Calculated properties

crystal  symmetry  method  net spin moment [Bohr magnetons per atom]
La5Ir2Hg2  Cmce  r2SCAN  0.0
Sr23Ca8AgO32  P4/mmm  r2SCAN  0.0
Sc2NiSi2  C2/m  r2SCAN+rVV10  0.1
In2Te2Se  R-3m  r2SCAN+rVV10  0.0
Se  R-3  r2SCAN+rVV10  0.0
NbNi4As2  P4_2/mnm  r2SCAN  0.0
BaSeO3  P2_1/m  HSE06  0.0
Mg14ZnAl  P-6m2  r2SCAN  0.0
YCI  C2/m  r2SCAN+rVV10  0.0
ordered GaSb0.5P0.5  P-4m2  r2SCAN  0.0
Mg4Sn4O11  P1  r2SCAN  0.0
Cs16IF15  Fm-3m  r2SCAN  0.0
SrPdIn2  Cmcm  r2SCAN  0.0
MgCu47Sn16  Cm  r2SCAN  0.0
Ca2MnTaO6  P21/m  HSE06  0.0
CoNbO4  I4_1md  r2SCAN+rVV10  0.0